Relaxed structures from a DFT study of Ti on Si's site at the 90° Shockley partial in Si (Fd-3m)

They can include metastable forms and reference structures, such as a clean host or a free molecule. Learned potentials proposed many of the starting structures, and made any amorphous part.

The defect in the dipole's cell (Si575Ti, charge +2), relaxed in r2SCAN:
576
Lattice="18.8433 -18.9121 -0.0004 21.0148 18.9121 -0.0003 0 0 15.3992" pbc="T T T"
Si 16.455 -12.984 0.05
Si 23.08 -12.994 0.047
Si 18.671 -12.201 0.042
Si 25.256 -12.161 0.037
Si 11.93 -9.845 0.036
Si 18.636 -9.839 -0.001
Si 14.167 -9.045 0.002
Si 30.724 5.799 0.049
Si 26.266 9.041 0.02
Si 21.789 9.848 0.002
Si 28.497 9.859 0.04
Si 15.163 12.174 0.028
Si 21.754 12.211 0.042
Si 17.34 13.003 0.039
Si 21.004 -16.153 0.105
Si 16.559 -15.346 0.091
Si 7.475 -6.654 0.057
Si 9.705 -5.786 0.051
Si 9.694 -3.371 0.071
Si 31.809 -2.93 0.084
Si 5.067 -2.75 0.113
Si 35.36 2.764 0.102
Si 8.648 2.894 0.131
Si 30.738 3.384 0.067
Si 4.343 3.564 0.105
Si 32.953 6.669 0.053
Si 23.971 12.996 0.054
Si 17.234 15.358 0.094
Si 23.868 15.358 0.096
Si 19.416 16.162 0.1
Si 37.942 -0.39 0.185
Si 2.478 0.401 0.195
Si 35.686 0.406 0.241
Si 4.735 -0.395 0.264
Si 31.465 -0.639 0.414
Si 9.088 0.617 0.536
Si 29.276 -0.654 1.285
Si 11.359 0.627 1.424
Si 15.745 -0.393 1.689
Si 26.37 -5.922 1.836
Si 26.426 -3.581 1.798
Si 13.147 -3.471 1.825
Si 19.895 -3.54 1.825
Si 28.639 -2.877 1.779
Si 15.446 -2.74 1.818
Si 22.133 -2.748 1.818
Si 22.454 -0.399 1.779
Si 18.008 0.394 1.752
Si 24.75 0.361 1.758
Si 18.292 2.745 1.815
Si 11.777 2.909 1.782
Si 20.53 3.547 1.83
Si 13.991 3.599 1.798
Si 14.053 5.938 1.839
Si 15.293 -9.832 1.931
Si 21.943 -9.845 1.918
Si 28.517 -9.797 1.86
Si 17.524 -9.054 1.918
Si 24.141 -9.04 1.905
Si 30.727 -6.773 1.85
Si 17.555 -6.688 1.875
Si 24.162 -6.695 1.865
Si 13.084 -5.851 1.881
Si 19.787 -5.903 1.866
Si 25.005 2.717 1.858
Si 27.326 3.42 1.895
Si 27.366 5.83 1.92
Si 20.638 5.909 1.87
Si 16.26 6.705 1.862
Si 22.871 6.695 1.883
Si 9.686 6.799 1.858
Si 16.28 9.05 1.902
Si 22.903 9.062 1.923
Si 11.9 9.82 1.858
Si 25.134 9.845 1.937
Si 18.478 9.854 1.916
Si 17.69 -16.141 2.025
Si 19.893 -15.352 2.022
Si 13.095 -13.007 1.984
Si 19.782 -12.994 1.974
Si 15.32 -12.204 1.969
Si 21.983 -12.202 1.965
Si 10.817 -9.02 1.962
Si 10.826 -6.617 1.963
Si 32.91 -5.974 1.96
Si 6.32 -5.887 1.987
Si 32.844 -3.641 2.035
Si 6.244 -3.514 2.025
Si 34.978 -2.752 2.027
Si 8.466 -2.649 2.033
Si 31.967 2.668 2.019
Si 5.438 2.765 2.041
Si 34.187 3.531 2.014
Si 7.57 3.658 2.043
Si 7.506 5.99 1.969
Si 29.614 6.633 1.968
Si 29.612 9.038 1.964
Si 18.439 12.211 1.959
Si 25.109 12.218 1.973
Si 20.64 13.002 1.971
Si 20.529 15.361 2.018
Si 22.731 16.15 2.028
Si 1.405 -0.4 2.114
Si 39.011 0.409 2.108
Si 34.619 -0.401 2.191
Si 5.804 0.418 2.212
Si 32.335 0.323 2.341
Si 8.085 -0.314 2.396
Ti 27.825 0.58 2.919
Si 12.374 -0.305 3.418
Si 14.668 0.407 3.59
Si 29.62 -3.728 3.729
Si 16.551 -3.533 3.75
Si 18.811 -2.751 3.748
Si 25.356 -2.837 3.728
Si 12.024 -2.646 3.742
Si 25.724 -0.541 3.735
Si 19.087 -0.4 3.681
Si 21.344 0.405 3.69
Si 15 2.751 3.716
Si 17.223 3.538 3.741
Si 10.775 3.757 3.731
Si 18.627 -9.848 3.85
Si 25.222 -9.826 3.837
Si 20.841 -9.065 3.839
Si 27.419 -9.048 3.786
Si 14.201 -6.655 3.81
Si 20.862 -6.711 3.798
Si 27.417 -6.729 3.768
Si 29.631 -6.035 3.763
Si 16.452 -5.896 3.796
Si 23.072 -5.926 3.787
Si 23.149 -3.584 3.752
Si 21.618 2.758 3.752
Si 23.881 3.542 3.765
Si 17.327 5.897 3.783
Si 23.979 5.908 3.804
Si 10.778 6.062 3.772
Si 12.998 6.744 3.767
Si 19.542 6.697 3.797
Si 26.232 6.674 3.826
Si 12.997 9.066 3.785
Si 19.573 9.059 3.837
Si 15.197 9.838 3.83
Si 16.553 -15.349 3.943
Si 16.45 -12.989 3.901
Si 23.08 -12.994 3.897
Si 18.666 -12.208 3.893
Si 25.255 -12.161 3.887
Si 11.943 -9.821 3.888
Si 14.178 -9.032 3.852
Si 7.477 -6.653 3.906
Si 9.706 -5.786 3.901
Si 9.695 -3.371 3.921
Si 31.732 -2.834 3.945
Si 28.538 2.744 3.919
Si 30.814 3.473 3.93
Si 30.758 5.859 3.907
Si 32.978 6.704 3.906
Si 26.262 9.058 3.855
Si 21.789 9.848 3.85
Si 28.498 9.861 3.889
Si 15.163 12.173 3.876
Si 21.755 12.212 3.891
Si 17.339 13.005 3.887
Si 23.972 12.997 3.902
Si 17.233 15.361 3.94
Si 23.868 15.358 3.946
Si 19.415 16.162 3.95
Si 21.005 -16.153 3.955
Si 5.068 -2.75 3.963
Si 37.938 -0.391 4.039
Si 2.479 0.4 4.045
Si 35.354 2.762 3.956
Si 8.649 2.894 3.981
Si 4.343 3.564 3.955
Si 4.736 -0.395 4.114
Si 35.68 0.406 4.098
Si 31.18 -0.55 4.268
Si 9.09 0.617 4.386
Si 28.792 -0.461 5.036
Si 11.361 0.627 5.274
Si 15.745 -0.394 5.538
Si 28.598 -2.791 5.577
Si 22.377 -0.388 5.629
Si 18.008 0.394 5.601
Si 24.622 0.397 5.58
Si 11.778 2.909 5.631
Si 13.992 3.598 5.648
Si 28.518 -9.797 5.71
Si 30.727 -6.776 5.694
Si 17.553 -6.689 5.728
Si 24.156 -6.701 5.718
Si 19.783 -5.905 5.719
Si 26.364 -5.936 5.694
Si 13.085 -5.849 5.731
Si 26.423 -3.602 5.655
Si 13.148 -3.47 5.675
Si 19.888 -3.542 5.682
Si 15.447 -2.739 5.669
Si 22.119 -2.743 5.674
Si 18.291 2.744 5.664
Si 24.981 2.744 5.681
Si 20.527 3.547 5.679
Si 27.266 3.545 5.73
Si 14.054 5.938 5.688
Si 20.637 5.909 5.719
Si 16.261 6.704 5.711
Si 22.869 6.698 5.732
Si 9.687 6.799 5.707
Si 11.901 9.818 5.706
Si 13.095 -13.003 5.838
Si 19.781 -12.995 5.825
Si 15.321 -12.204 5.822
Si 21.982 -12.204 5.816
Si 15.292 -9.832 5.783
Si 21.941 -9.848 5.77
Si 17.522 -9.054 5.77
Si 10.818 -9.014 5.815
Si 24.139 -9.044 5.758
Si 10.828 -6.613 5.816
Si 32.904 -5.958 5.792
Si 6.321 -5.886 5.837
Si 27.335 5.908 5.766
Si 7.507 5.99 5.819
Si 29.604 6.649 5.821
Si 16.281 9.05 5.75
Si 29.613 9.048 5.818
Si 22.903 9.063 5.771
Si 25.134 9.847 5.785
Si 18.479 9.854 5.765
Si 18.439 12.212 5.807
Si 25.109 12.219 5.821
Si 20.64 13.002 5.82
Si 17.69 -16.142 5.875
Si 19.893 -15.353 5.872
Si 32.83 -3.619 5.85
Si 6.245 -3.514 5.875
Si 34.971 -2.751 5.868
Si 8.467 -2.649 5.882
Si 31.972 2.681 5.886
Si 5.439 2.765 5.891
Si 34.191 3.536 5.874
Si 7.571 3.658 5.893
Si 20.529 15.361 5.866
Si 22.731 16.15 5.878
Si 1.406 -0.401 5.964
Si 34.564 -0.409 6.017
Si 39.012 0.409 5.957
Si 32.255 0.318 6.146
Si 5.806 0.419 6.062
Si 8.086 -0.313 6.245
Si 28.001 0.334 7.201
Si 12.375 -0.305 7.269
Si 14.669 0.407 7.441
Si 29.616 -3.692 7.523
Si 19.067 -0.399 7.543
Si 25.725 -0.394 7.461
Si 27.423 -9.05 7.638
Si 20.878 -6.691 7.648
Si 27.424 -6.731 7.619
Si 29.63 -6.009 7.59
Si 16.446 -5.902 7.648
Si 23.091 -5.891 7.636
Si 16.544 -3.538 7.603
Si 23.193 -3.534 7.598
Si 18.802 -2.753 7.602
Si 25.411 -2.742 7.565
Si 12.024 -2.645 7.593
Si 21.313 0.409 7.554
Si 28.392 2.661 7.613
Si 15.001 2.751 7.566
Si 21.611 2.761 7.605
Si 17.224 3.537 7.591
Si 23.874 3.548 7.608
Si 10.776 3.757 7.582
Si 17.328 5.895 7.632
Si 10.78 6.062 7.621
Si 12.999 6.744 7.617
Si 19.543 6.697 7.647
Si 12.998 9.065 7.633
Si 23.081 -12.994 7.748
Si 18.67 -12.203 7.744
Si 25.256 -12.161 7.738
Si 11.929 -9.842 7.738
Si 18.634 -9.84 7.7
Si 25.225 -9.826 7.687
Si 20.849 -9.052 7.689
Si 14.167 -9.045 7.703
Si 14.194 -6.664 7.662
Si 23.975 5.914 7.656
Si 26.22 6.704 7.687
Si 19.574 9.058 7.686
Si 26.254 9.077 7.717
Si 15.196 9.844 7.673
Si 21.79 9.848 7.7
Si 28.496 9.867 7.742
Si 15.159 12.182 7.713
Si 21.756 12.211 7.74
Si 17.338 13.006 7.734
Si 21.005 -16.154 7.805
Si 16.557 -15.348 7.793
Si 16.453 -12.986 7.752
Si 7.476 -6.649 7.759
Si 9.706 -5.783 7.753
Si 9.696 -3.369 7.772
Si 31.758 -2.869 7.794
Si 5.069 -2.751 7.812
Si 35.358 2.763 7.806
Si 8.65 2.894 7.831
Si 30.724 3.393 7.768
Si 4.343 3.564 7.805
Si 30.719 5.807 7.754
Si 32.949 6.672 7.756
Si 23.972 12.995 7.752
Si 17.229 15.361 7.784
Si 23.87 15.357 7.795
Si 19.412 16.162 7.795
Si 37.921 -0.393 7.876
Si 2.482 0.4 7.893
Si 35.653 0.4 7.922
Si 4.739 -0.395 7.963
Si 31.309 -0.589 8.172
Si 9.091 0.617 8.236
Si 29.039 -0.601 9.052
Si 11.362 0.627 9.125
Si 15.739 -0.394 9.395
Si 24.662 0.407 9.409
Si 30.725 -6.764 9.529
Si 26.366 -5.921 9.536
Si 26.428 -3.582 9.494
Si 13.145 -3.472 9.527
Si 19.895 -3.54 9.529
Si 28.639 -2.882 9.453
Si 15.443 -2.74 9.522
Si 22.129 -2.737 9.519
Si 22.405 -0.386 9.464
Si 17.998 0.396 9.462
Si 18.289 2.746 9.517
Si 24.976 2.752 9.531
Si 11.779 2.909 9.482
Si 20.525 3.549 9.532
Si 27.273 3.494 9.542
Si 13.994 3.598 9.499
Si 14.055 5.938 9.538
Si 11.899 9.827 9.548
Si 15.291 -9.834 9.632
Si 21.944 -9.844 9.619
Si 28.519 -9.799 9.56
Si 17.522 -9.054 9.62
Si 24.141 -9.039 9.606
Si 17.554 -6.689 9.577
Si 24.162 -6.694 9.565
Si 32.912 -5.974 9.645
Si 13.082 -5.852 9.582
Si 19.786 -5.902 9.568
Si 20.635 5.911 9.572
Si 27.34 5.873 9.595
Si 16.262 6.703 9.559
Si 22.867 6.699 9.585
Si 9.688 6.798 9.557
Si 16.282 9.049 9.594
Si 22.901 9.065 9.624
Si 18.48 9.852 9.614
Si 25.129 9.855 9.645
Si 17.692 -16.141 9.724
Si 19.894 -15.352 9.721
Si 13.09 -13.01 9.684
Si 19.783 -12.993 9.674
Si 15.317 -12.206 9.67
Si 21.983 -12.201 9.665
Si 10.814 -9.02 9.664
Si 10.826 -6.617 9.665
Si 6.319 -5.885 9.689
Si 32.844 -3.643 9.704
Si 6.244 -3.513 9.726
Si 34.978 -2.754 9.719
Si 8.466 -2.649 9.733
Si 31.957 2.667 9.721
Si 5.439 2.765 9.741
Si 34.18 3.53 9.716
Si 7.57 3.658 9.742
Si 7.508 5.989 9.669
Si 29.597 6.638 9.667
Si 29.61 9.041 9.666
Si 18.44 12.21 9.653
Si 25.106 12.224 9.677
Si 20.641 13 9.669
Si 20.53 15.359 9.712
Si 22.732 16.148 9.726
Si 1.404 -0.403 9.806
Si 39.01 0.408 9.793
Si 34.609 -0.407 9.883
Si 5.805 0.418 9.912
Si 32.326 0.325 10.036
Si 8.085 -0.313 10.096
Si 12.374 -0.305 11.121
Si 28.045 0.326 11.065
Si 25.757 -0.393 11.297
Si 14.667 0.407 11.296
Si 29.645 -3.737 11.406
Si 23.203 -3.528 11.444
Si 25.425 -2.738 11.413
Si 12.022 -2.646 11.443
Si 19.085 -0.399 11.391
Si 21.34 0.407 11.398
Si 15.002 2.752 11.419
Si 17.225 3.539 11.446
Si 10.775 3.756 11.431
Si 18.635 -9.839 11.549
Si 25.224 -9.825 11.536
Si 20.851 -9.049 11.538
Si 27.422 -9.047 11.485
Si 14.195 -6.664 11.511
Si 20.882 -6.688 11.496
Si 27.422 -6.727 11.464
Si 29.641 -6.042 11.452
Si 16.448 -5.901 11.497
Si 23.096 -5.887 11.484
Si 16.549 -3.537 11.452
Si 18.809 -2.751 11.45
Si 28.403 2.658 11.451
Si 21.615 2.76 11.455
Si 23.875 3.547 11.461
Si 17.327 5.899 11.485
Si 23.977 5.911 11.507
Si 10.779 6.061 11.471
Si 12.997 6.748 11.463
Si 19.544 6.696 11.502
Si 26.23 6.677 11.527
Si 12.996 9.071 11.478
Si 19.573 9.058 11.539
Si 15.2 9.831 11.522
Si 16.557 -15.346 11.641
Si 16.454 -12.984 11.599
Si 23.081 -12.994 11.597
Si 18.67 -12.201 11.592
Si 25.256 -12.16 11.587
Si 11.929 -9.844 11.586
Si 14.167 -9.045 11.552
Si 7.475 -6.653 11.608
Si 9.705 -5.786 11.602
Si 9.694 -3.371 11.622
Si 31.779 -2.89 11.649
Si 30.732 3.389 11.613
Si 30.72 5.803 11.6
Si 32.95 6.67 11.603
Si 26.258 9.058 11.562
Si 21.79 9.846 11.555
Si 28.495 9.861 11.591
Si 15.168 12.163 11.56
Si 21.754 12.21 11.593
Si 17.343 13.001 11.583
Si 23.97 12.995 11.608
Si 17.239 15.356 11.632
Si 23.867 15.357 11.648
Si 19.42 16.16 11.644
Si 21.005 -16.153 11.654
Si 5.066 -2.75 11.663
Si 37.95 -0.391 11.727
Si 2.476 0.399 11.741
Si 35.357 2.764 11.651
Si 8.649 2.894 11.68
Si 4.343 3.564 11.655
Si 4.734 -0.395 11.812
Si 35.699 0.408 11.775
Si 31.336 -0.61 12.024
Si 9.088 0.617 12.087
Si 29.066 -0.615 12.906
Si 11.358 0.627 12.975
Si 15.749 -0.394 13.244
Si 26.436 -3.583 13.344
Si 28.65 -2.89 13.312
Si 22.431 -0.388 13.313
Si 18.015 0.393 13.312
Si 24.697 0.402 13.26
Si 11.777 2.909 13.332
Si 13.991 3.601 13.348
Si 28.518 -9.798 13.408
Si 30.733 -6.779 13.391
Si 17.557 -6.688 13.426
Si 24.164 -6.693 13.413
Si 13.082 -5.853 13.431
Si 19.789 -5.9 13.416
Si 26.37 -5.923 13.385
Si 13.146 -3.472 13.375
Si 19.9 -3.539 13.377
Si 15.445 -2.74 13.37
Si 22.137 -2.737 13.366
Si 18.296 2.744 13.37
Si 24.985 2.747 13.379
Si 20.536 3.544 13.389
Si 27.282 3.478 13.393
Si 14.052 5.942 13.387
Si 20.64 5.906 13.425
Si 27.347 5.858 13.446
Si 16.259 6.706 13.412
Si 22.875 6.69 13.441
Si 9.686 6.798 13.406
Si 11.901 9.816 13.404
Si 13.093 -13.009 13.532
Si 19.783 -12.993 13.523
Si 15.319 -12.205 13.519
Si 21.984 -12.2 13.515
Si 15.293 -9.833 13.481
Si 21.945 -9.844 13.468
Si 17.524 -9.053 13.469
Si 10.814 -9.022 13.513
Si 24.142 -9.038 13.455
Si 10.826 -6.618 13.514
Si 32.923 -5.998 13.491
Si 6.319 -5.887 13.538
Si 32.871 -3.674 13.547
Si 7.507 5.989 13.518
Si 29.601 6.633 13.515
Si 29.611 9.037 13.515
Si 16.279 9.052 13.451
Si 22.904 9.057 13.477
Si 25.137 9.836 13.496
Si 18.478 9.854 13.465
Si 18.438 12.211 13.507
Si 25.109 12.212 13.528
Si 20.639 13.001 13.521
Si 17.692 -16.14 13.573
Si 19.894 -15.351 13.57
Si 6.243 -3.515 13.575
Si 34.993 -2.761 13.567
Si 8.464 -2.65 13.582
Si 31.965 2.669 13.568
Si 5.438 2.765 13.591
Si 34.186 3.533 13.565
Si 7.57 3.658 13.592
Si 20.528 15.36 13.566
Si 22.73 16.151 13.578
Si 1.407 -0.4 13.662
Si 34.649 -0.409 13.719
Si 39.014 0.41 13.653
Si 32.385 0.332 13.85
Si 5.802 0.418 13.761
Si 8.083 -0.314 13.945
Si 28.089 0.289 14.931
Si 12.373 -0.305 14.968
Si 14.667 0.408 15.14
Si 19.1 -0.402 15.243
Si 25.79 -0.405 15.158
Si 27.422 -9.048 15.335
Si 20.883 -6.688 15.345
Si 27.424 -6.728 15.315
Si 29.642 -6.039 15.307
Si 16.448 -5.901 15.345
Si 23.098 -5.889 15.333
Si 29.65 -3.729 15.271
Si 16.549 -3.537 15.299
Si 23.203 -3.53 15.293
Si 18.81 -2.752 15.297
Si 25.427 -2.743 15.262
Si 12.023 -2.646 15.292
Si 21.368 0.397 15.255
Si 28.42 2.634 15.307
Si 14.999 2.753 15.266
Si 21.632 2.751 15.313
Si 17.223 3.539 15.292
Si 23.901 3.527 15.324
Si 10.774 3.758 15.281
Si 17.327 5.898 15.334
Si 10.778 6.062 15.321
Si 12.997 6.745 15.317
Si 19.542 6.697 15.348
Si 12.997 9.067 15.335
Si 25.224 -9.826 15.385
Si 20.851 -9.05 15.387
Si 14.195 -6.664 15.36
Si 23.988 5.895 15.365
Si 26.245 6.649 15.389
Si 19.573 9.059 15.387
Si 15.197 9.839 15.38
